DFT results

bare ruthenium(0001), reaction Hf(MeCp)2Me(OMe) → C14H19HfO* + H* (by C-H scission; Hf(MeCp)2Me(OMe) = methoxo(methyl)bis(methylcyclopentadienyl)hafnium) at a full inhibitor layer of trimethoxy(propyl)silane (bound by Si(nPr)(OMe)3 → SiC6H15O3* + ½ H2; 1.9 per nm²), less one molecule per cell,, in-plane cell area 1.57 nm² by r²SCAN+rVV10 (remark: not checked against measurements; an unconfirmed saddle; other bonds change too) → transition-state energy (relative to the separated reactants) -0.98 eV, activation barrier (from the adsorbed state) 0.76 eV, shift of the transition-state energy by the inhibitor (inhibited less uninhibited surface, each at its best site) 1.35 eV
α-cristobalite SiO2(101) surface with 4.9 single silanol groups per nm², C atom (in C6H16HfN2; bonded to 3 H and C; one of 2 alike) of the adsorbed product of the step O-H* + O-Hf(NEtMe)3* → (O)2Hf(NEtMe)2* + HNEtMe (earlier: Hf(NEtMe)4 binds at O-H and loses NEtMe as HNEtMe), adsorbed at a surface density of 0.61 × 10¹⁴ per cm² by r²SCAN ΔSCF on r²SCAN+rVV10 geometries (remark: its lab check passed, but had no case like this; the product may have lower forms) → core-level C 1s binding energy (from the vacuum level of the adsorbate-free surface, calibrated to one measured line) 290.14 eV
amorphous Si3N4 surface with 4.3 NH2 nm⁻² and 4.3 NH nm⁻², reaction N-H* + HfCl4 → N-HfCl3* + HCl at a full inhibitor layer of pivalic acid (bound by tBuCOOH + NH2* → C5H9O2* + NH3; 3.4 per nm²), less one molecule per cell,, 1.16 nm² supercell, gas pressure 10 Pa by transition-state theory on rev-vdW-DF2//r²SCAN+rVV10 (remark: not checked against measurements; from a constrained structure, not a true saddle; its edge-sharing tetrahedra may be unusually reactive; one patch of a glass that a learned potential made; the slab has a lower form; the true top may be higher; with estimated vibrations) → log10 of the net rate per site in s⁻¹, ignoring competing reactions (150 °C) -10.5, log10 of the net rate per site in s⁻¹, ignoring competing reactions (250 °C) -8.8, log10 of the net rate per site in s⁻¹, ignoring competing reactions (350 °C) -7.7
the gas-phase dissociative ionization e⁻ + TiCl2Br2 → TiCl2Br + Br⁺ + 2 e⁻ by CCSD(T)//ωB97X-D3(BJ) (remark: not checked against measurements; some of this molecule's thresholds have a large triples correction) → thermochemical threshold energy at 0 K 14.98 eV
hydrogenated amorphous carbon (a-C:H, 36 at.% H, C96H54 cell), one CO2 molecule, bottleneck site of one cell, centred 2.03 Å from the nearest atom of the original gas-free glass, encircled by 24 C ring atoms, nearest contact oxygen to hydrogen at 1.91 Å by transition-state theory on r²SCAN+rVV10 (remark: not checked against measurements; the glass is a bond-switching model; for the intact gas, which may also react with the glass; uncertain by an order of magnitude or more; a real film may be far more permeable) → log10 of the permeability in mol/(m s Pa) (that cell's, dilute gas, 200 °C) -25.4, log10 of the permeability in mol/(m s Pa) (that cell's, dilute gas, 400 °C) -22.5
reaction SiH2I2(g) → 1/2 Si(s) + 1/2 SiI4(g) + H2(g) by rev-vdW-DF2 (remark: not checked against measurements) → electronic reaction energy -0.11 eV, reaction free energy with each gas at 1 bar (200 °C) -0.29 eV, reaction free energy with each gas at 1 bar (300 °C) -0.32 eV, reaction free energy with each gas at 1 bar (400 °C) -0.35 eV
reaction AlH2(Me-amd)* → AlH(Me-amd)* + H* on Al/Sc-terminated Al3Sc(111), Me-amd: N,N'-dimethylacetamidinate by rev-vdW-DF2 (remark: this method puts whole depositions too far uphill) → reaction energy (each species adsorbed separately) -0.71 eV
gas-phase reaction Pt(MeCp)2 → Pt(MeCp) + MeCp by r²SCAN-D4//PBE0-D3(BJ) (remark: not checked against measurements) → bond dissociation enthalpy at 298 K 303.4 kJ/mol